r2SCAN+D3(BJ) gives In3Hf5(110) surface in No. 123 (8.7 Å thick film) (remark: doubtful: it includes the strain energy of another functional's geometry) a surface energy γ of 1.89 J m-2.